{"formula": "Ta (110) (Im-3m)/BaSi2O5 (100) (Pnma)", "xc": "r²SCAN+rVV10 with HSE06 band edges", "remark": "this method failed a lab check: a barrier's change between two metals on one substrate", "electron barrier [eV]": 1.14, "hole barrier [eV]": 5.54}
{"formula": "Ti3AlC (110) (Pm-3m)/Al2O3 (0001) (R-3c)", "xc": "r²SCAN+rVV10 with HSE06 band edges", "remark": "this method failed a lab check: a barrier's change between two metals on one substrate", "electron barrier [eV]": 3.00, "hole barrier [eV]": 5.20}
{"formula": "TiAl (110) (P4/mmm)/CuI (110) (F-43m)", "xc": "r²SCAN+rVV10 with HSE06 band edges", "remark": "this method failed a lab check: a barrier's change between two metals on one substrate", "electron barrier [eV]": 1.61, "hole barrier [eV]": 0.946}
{"formula": "1L-ZrS2 in contact with TiN (100)", "xc": "r²SCAN+rVV10 with HSE06 band edges", "remark": "this method failed a lab check: a barrier's change between two contacts, against spectra", "electron barrier [eV]": 0.288, "hole barrier [eV]": 1.70}
{"formula": "Al (110) (Fm-3m)/V2MoO8 (010) (Cmm2)", "xc": "r²SCAN+rVV10 with HSE06 band edges", "remark": "this method failed a lab check: a barrier's change between two metals on one substrate", "electron barrier [eV]": -0.188, "hole barrier [eV]": 2.14}
{"formula": "1L-HfS2 in contact with Ga (010)", "xc": "r²SCAN+rVV10 with HSE06 band edges", "remark": "this method failed a lab check: a barrier's change between two contacts, against spectra", "electron barrier [eV]": 0.320, "hole barrier [eV]": 1.73}
{"formula": "Cu (111) (Fm-3m)/PbF2 (111) (Fm-3m)", "xc": "r²SCAN+rVV10 with HSE06 band edges", "remark": "this method failed a lab check: a barrier's change between two metals on one substrate", "electron barrier [eV]": 2.09, "hole barrier [eV]": 3.34}
{"formula": "LaTe (100) (Fm-3m)/MgCN2 (01-12) (R-3m)", "xc": "r²SCAN+rVV10 with HSE06 band edges", "remark": "this method failed a lab check: a barrier's change between two metals on one substrate", "electron barrier [eV]": 0.852, "hole barrier [eV]": 4.17}